Simulation summary

formula, symmetry, case, method, remark, result
Br in place of one Si atom 4.2 Å below the Ru/Si-terminated CsCl-type RuSi(110) surface, -, -, rev-vdW-DF2, this method missed its lab check on pure metals, "energy to replace one silicon atom with bromine, referred to gaseous HBr less half a molecule of H2 and to solid silicon 4.72 eV"
Mo, Im-3m, "V on Mo's site at the 1/2⟨111⟩ screw dislocation, Burgers vector 1/2⟨111⟩, line along ⟨111⟩, one defect per 8.1 Å of line", GGA-PBEsol, -, "d_NN(V) at the dislocation core 2.64 angstrom; Loewdin partial charge of the vanadium atom at the dislocation core 0.31 e; distance from the dislocation core center to the most stable site 10.4 angstrom; excess Voronoi volume of the lowest-energy site, evaluated in the undecorated dislocation core -0.2 %"
InGaZnO4, P2/m, "vacancy of Ga next to a vacancy of O, Ga and Zn ordered in rows, charge 0, spin 1/2, on the O site with 2 Ga and 2 Zn at a mean 1.99 Å, about C1 symmetry, nucleus: O with 3 In at 2.10 to 2.11 Å, 3.1 Å from the atom with the most spin", PBEsol on HSE06 geometries, -, isotropic part of the ¹⁷O hyperfine tensor -5.47 MHz; ¹⁷O axial hyperfine parameter b with A∥ = a + 2b -9.65 MHz; C_Q(¹⁷O) 2.32 MHz; spin-up minus spin-down electron count in the atom's Voronoi cell 0.064 electrons
Si(001)-2×1 with adsorbed H on all spectator sites, -, "band of the symmetric Ge-H stretch of GeH3 bonded to Ge (2 modes per cell) at the reacting site after the step Ge2H6(g) → GeH3* + GeH3* (at neighbouring atoms of two dimers in one row (bare Ge and bare Ge)), computational cell 2.4 nm² in area", GGA-PBEsol, not checked against measurements; the product may have lower forms, IR intensity per cell from the dynamic dipole normal to the surface 50 km/mol
OH-terminated α-cristobalite SiO2(101) bearing 4.9 single Si–OH groups per square nanometer, -, "C atom (in C9H24N3Zr; bonded to 2 H, N and C; one of 3 alike) of the adsorbed product of the step O-H* + Zr(NEtMe)4 → O-Zr(NEtMe)3* + HNEtMe, at a coverage of 0.61/nm²", HSE06 ΔSCF on r2SCAN+rVV10 geometries, not checked against measurements; the product may have lower forms, "core-level C 1s binding-energy shift (relative to C bonded to 2 H, N and C in gaseous Zr(NEtMe)4) 0.04 eV"
shorted MIM structure with TiN(001) plates and a (001)-oriented P4mm BaTiO3 insulator, -, "16 cation planes thick, ending in TiO2 below and BaO above, rock-salt TiN strained to fit the film, abrupt single-domain model, polarized away from the top interface", PBEsol with a finer k-mesh on r2SCAN+rVV10 geometries, "the same calculation in HSE06 missed its lab check; the electrode is strained by up to 6.1%; carriers spilled into the film in r2SCAN+rVV10, so barriers and fields reflect a pinned band edge, not the interface; rough, as the potential in the film isn't linear", conduction-band offset from the electrode Fermi level (P away from the interface) -0.52 eV; electron barrier height for polarization directed toward the interface -0.03 eV; Schottky barrier for holes Φ_Bp (P away from the contact) 2.34 eV; p-type SBH (polarization into the interface) 1.86 eV
Mg2Ir5B2As, P4/mbm, r2SCAN structure, r2SCAN+SOC + Boltzmann transport with a constant mean free path, not checked against measurements, "[ρ(B) − ρ(0)]/ρ(0) (orbital, B ⊥ J, mean of three axes, Bλ = 100 T nm) 5.4 %; [ρ(B) − ρ(0)]/ρ(0) (orbital, B ⊥ J, mean of three axes, Bλ = 1000 T nm) 130 %; orbital LMR at B × MFP = 100 T nm (mean of three axes) 2.0 %; orbital LMR at B × MFP = 1000 T nm (mean of three axes) 24 %"
scission of surface-bound CH3CH(C)NCHCNCCH into surface-bound CH3CH(C)NCHCNC and CH on Ni(111), -, -, r2SCAN+rVV10//rev-vdW-DF2, not checked against measurements, reaction energy at infinite separation of the adsorbed species -0.18 eV
monoclinic (P21/c) HfO2 with Al on 6.25% of the cation sites and F on 3.12% of the anion sites, -, "stress-free, one quasi-random Hf30Al2O62F2 cell", GGA-PBEsol, not checked against measurements, shortest edge length of the pseudo-cubic unit cell 5.087 angstrom; b_pc (a_pc ≤ b_pc ≤ c_pc) 5.134 angstrom; length of the longest pseudocubic cell edge 5.284 angstrom
bare CoSi2(111) slab whose topmost trilayer is Si–Co–Si, -, "surface Co atom (bonded to 7 Si, and to Hf of the adsorbate; 0.6 Å below the adsorbate-free surface's top heavy atom; one of 3 alike) beside reacted HfCl4 (split into Cl3Hf (on Co and Si) and Cl (on Co and Si)), at a coverage of 0.91/nm²", RPBE ΔSCF on r2SCAN+rVV10 geometries, "its lab check passed, but had no case like this; its calibration, in a metal, may not carry over; other products may be lower", BE(Co 2p3/2) relative to the Fermi edge with single-line experimental calibration 778.49 eV
the gas-phase reaction SnH3F → SnH2 + HF, -, -, ωB97M-V//PBE0-D3(BJ), not checked against measurements, "ΔrH(298 K) 132.2 kJ mol⁻¹; ΔG (298 K, 1 bar) 91 kJ mol⁻¹; ΔG (500 K, 1 bar) 63 kJ mol⁻¹; ΔG (700 K, 1 bar) 35 kJ mol⁻¹"
CN on Cu(111), -, slab area 0.9 × 10⁻¹⁴ cm² per cell, rev-vdW-DF2, at best metastable in rev-vdW-DF2, "E_f/adsorbate (mean) at 11.1 per nm², gas references CH4, NH3 and H2 3.40 eV; E_f/adsorbate (mean) at 13.3 per nm², gas references CH4, NH3 and H2 3.82 eV"
"amorphous silicon nitride with excess silicon and 13 at.% incorporated H (SiN:H, simulated as Si52N56H16)", -, "reaction Si-N + HF → Si-F + H-N of one molecule with one Si-N bond, at one 1.75 Å bond picked as typical, with the attacked Si bonded to 1 H and 3 N, and the leaving N to 3 Si at angles of 108° and 125° to the bond, at the transition state", r2SCAN+rVV10, the glass is a bond-switching model; the attacked bond doesn't fully break, net atomic charge on the attacked Si (Bader) 3.02 e; net atomic charge of the leaving N from Bader analysis -2.17 e; Bader charge on the F atom of the molecule -0.82 e; Bader effective charge of the H atom that undergoes transfer 0.57 e
otherwise H-terminated 4H-SiC(0001) with bilayer steps, -, "reaction C3H8(g) → CH(CH3)2* + H* (dissociative adsorption; CH(CH3)2 goes to the Si atom and H to the C atom) at an atom of a step's edge and the lower terrace's nearest (bare C and bare Si), slab model with a 2.62 nm² lateral cell", HSE06-D3(BJ)//r2SCAN+rVV10, r2SCAN+rVV10 missed its lab check on barriers, "activation barrier from the adsorbed state 0.47 eV; transition state energy with respect to the isolated reactants 0.06 eV; reverse barrier 2.70 eV; ΔE‡_overall, largest rise from any state to a subsequent one 0.47 eV"
gas-phase reaction Al(N(CH3)2)Br2 → AlHBr2 + CH3NCH2, -, -, rev-vdW-DF2//PBE0-D3(BJ), the same calculation in ωB97M-V missed its lab check on main-group barriers; the saddle lies below the separated products, ΔH‡ at 298 K for one step 144.3 kJ mol⁻¹
adsorbate-free Co(0001), -, "surface Co atom (bonded to 9 Co, and to C of the adsorbate; 0.2 Å above the adsorbate-free surface's top heavy atom; one of 2 alike) beside intact adsorbed Mo(CO)6, at a coverage of 1.19/nm²", RPBE ΔSCF on r2SCAN+rVV10 geometries, "its lab check passed, but had no case like this; its calibration, in a metal, may not carry over; at best metastable, as a reacted form is lower; about the mean of a spin-split line", BE(Co 2p3/2) relative to the Fermi edge with single-line experimental calibration 778.19 eV